Calculated properties

## gas-phase reaction Mo(C6H6)(CO)3 → Mo(CO)3 + C6H6
PBE0-D3(BJ) results
Mo-C distance to the leaving ligand in the reactant: 2.339 Å
total Wiberg-Mayer bond order to the leaving ligand: 1.47
Bader charge on the leaving ligand in the reactant: -0.20 e
electronic dissociation energy to unrelaxed fragments: 283 kJ/mol

## gas-phase reaction Mo(CF3)F5 → MoF5 + CF3
PBE0-D3(BJ) results
Mo-C distance to the leaving ligand in the reactant: 2.222 Å
total Wiberg-Mayer bond order to the leaving ligand: 0.68
relaxed force constant of the bond that breaks: 190 N/m
Bader charge on the leaving ligand in the reactant: -0.19 e
electronic dissociation energy to unrelaxed fragments: 157 kJ/mol

## gas-phase reaction Mo(PhEt)(CO)3 → Mo(PhEt)(CO)2 + CO, PhEt: ethylbenzene
PBE0-D3(BJ) results
Mo-C distance to the leaving ligand in the reactant: 1.969 Å
total Wiberg-Mayer bond order to the leaving ligand: 1.09
relaxed force constant of the bond that breaks: 283 N/m
Bader charge on the leaving ligand in the reactant: -0.34 e
electronic dissociation energy to unrelaxed fragments: 258 kJ/mol

## the gas-phase reaction MoMe5 → MoMe4 + Me
PBE0-D3(BJ) results
Mo-C distance to the leaving ligand in the reactant: 2.120 Å
total Wiberg-Mayer bond order to the leaving ligand: 0.91
relaxed force constant of the bond that breaks: 198 N/m
Bader charge on the leaving ligand in the reactant: -0.33 e
electronic dissociation energy to unrelaxed fragments: 246 kJ/mol